DFT results

Q: What does r²SCAN give for AuCuIn [P-6m2, hexagonal]?
A: The density is 11.98 g/cm3, the average nearest-neighbor distance ⟨d_NN⟩ is 2.643 Å, the lattice parameter along the a axis is 4.621 Å, the unit-cell parameter c is 11.26 Å and the Au-site bond distance averaged over the first neighbor shell is 2.980 Å.

Task: estimate the PBEsol result for Hg8S3O2SeTe2 [Pmm2, orthorhombic].
Answer: density 8.370 g/cm3, average nearest-neighbor distance ⟨d_NN⟩ 2.445 Å, lattice parameter along the a axis 4.121 Å, cell length b 8.442 Å, unit-cell parameter c 11.79 Å and Hg-site bond distance averaged over the first neighbor shell 2.491 Å

Q: What does r²SCAN give for Nb5Cr4 [I4/mmm, tetragonal]?
A: The density is 8.246 g/cm3, the average nearest-neighbor distance ⟨d_NN⟩ is 2.625 Å, the lattice parameter along the a axis is 9.370 Å, the unit-cell parameter c is 3.085 Å and the average distance from the Nb site to its 14 nearest neighbors is 2.892 Å.

Q: What does PBEsol give for MnCo2Sn [I4/mmm, tetragonal] (remark: not the ground state)?
A: The density is 9.471 g/cm3, the average nearest-neighbor distance ⟨d_NN⟩ is 2.566 Å, the lattice parameter along the a axis is 3.951 Å, the unit-cell parameter c is 6.550 Å and the average distance from the Co site to its 14 nearest neighbors is 2.732 Å.

Task: estimate the r2SCAN+rVV10 result for CrBi3Se6S2 [C2/m, monoclinic].
Answer: density 6.733 g/cm3, average nearest-neighbor distance ⟨d_NN⟩ 2.634 Å, lattice parameter along the a axis 11.22 Å, cell length b 8.011 Å, unit-cell parameter c 8.145 Å and β angle of the conventional unit cell 124.9 °

Q: What does r²SCAN give for YTiZr6Cu4 [I4mm, tetragonal]?
A: The density is 6.707 g/cm3, the average nearest-neighbor distance ⟨d_NN⟩ is 2.849 Å, the lattice parameter along the a axis is 4.536 Å, the unit-cell parameter c is 22.59 Å and the average distance from the Ti site to its 13 nearest neighbors is 3.115 Å.

Task: estimate the r²SCAN result for ZrCoGa5 [P4/mmm].
Answer: density 7.464 g/cm3, average nearest-neighbor distance ⟨d_NN⟩ 2.549 Å, lattice parameter along the a axis 4.097 Å, unit-cell parameter c 6.610 Å and average distance from the Zr site to its 12 nearest neighbors 2.885 Å

Task: estimate the HSE06 result for Zn2HfSiO6 [R3, rhombohedral].
Answer: density 7.224 g/cm3, average nearest-neighbor distance ⟨d_NN⟩ 1.860 Å, lattice parameter along the a axis 5.055 Å, unit-cell parameter c 13.51 Å and average distance from the Hf site to its 6 nearest neighbors 2.083 Å

Task: estimate the PBEsol result for YCO [C2/m].
Answer: density 4.676 g/cm3, average nearest-neighbor distance ⟨d_NN⟩ 1.902 Å, lattice parameter along the a axis 6.629 Å, cell length b 3.656 Å, unit-cell parameter c 6.907 Å and β angle of the conventional unit cell 97.18 °

Task: estimate the PBEsol result for Nb2MnCu9 [P4/mmm, tetragonal] (remark: not the ground state).
Answer: density 8.676 g/cm3, average nearest-neighbor distance ⟨d_NN⟩ 2.595 Å, lattice parameter along the a axis 3.683 Å, unit-cell parameter c 11.47 Å and average distance from the Cu site to its 12 nearest neighbors 2.638 Å

Task: estimate the r²SCAN result for MoRu3 [Pmm2, orthorhombic].
Answer: density 11.80 g/cm3, average nearest-neighbor distance ⟨d_NN⟩ 2.676 Å, lattice parameter along the a axis 2.750 Å, cell length b 4.332 Å, unit-cell parameter c 4.717 Å and average distance from the Mo site to its 12 nearest neighbors 2.711 Å

Task: estimate the r²SCAN result for LaMoAl4 [Pmma, orthorhombic].
Answer: density 4.769 g/cm3, average nearest-neighbor distance ⟨d_NN⟩ 2.696 Å, lattice parameter along the a axis 8.351 Å, cell length b 3.889 Å, unit-cell parameter c 7.350 Å and average distance from the Mo site to its 8 nearest neighbors 2.631 Å

Task: estimate the PBEsol result for Cd3Mg3SSe5 [P3m1, trigonal].
Answer: density 4.357 g/cm3, average nearest-neighbor distance ⟨d_NN⟩ 2.571 Å, lattice parameter along the a axis 4.231 Å, unit-cell parameter c 20.57 Å and average distance from the Mg site to its 4 nearest neighbors 2.559 Å

Q: What does rVV10 give for Ta3VS6Se2 [P3m1]?
A: The density is 6.407 g/cm3, the average nearest-neighbor distance ⟨d_NN⟩ is 2.497 Å, the lattice parameter along the a axis is 3.370 Å, the unit-cell parameter c is 24.87 Å and the average distance from the Ta site to its 6 nearest neighbors is 2.522 Å.

Q: What does r²SCAN give for Ti2VNi3 [R-3m]?
A: The density is 6.930 g/cm3, the average nearest-neighbor distance ⟨d_NN⟩ is 2.491 Å, the lattice parameter along the a axis is 4.823 Å, the unit-cell parameter c is 11.52 Å and the average distance from the Ti site to its 16 nearest neighbors is 2.836 Å.

Q: What does r²SCAN give for AlRuNi2C [P4/mmm]?
A: The density is 7.633 g/cm3, the average nearest-neighbor distance ⟨d_NN⟩ is 2.057 Å, the lattice parameter along the a axis is 3.764 Å, the unit-cell parameter c is 3.954 Å and the average distance from the Ru site to its 2 nearest neighbors is 1.977 Å.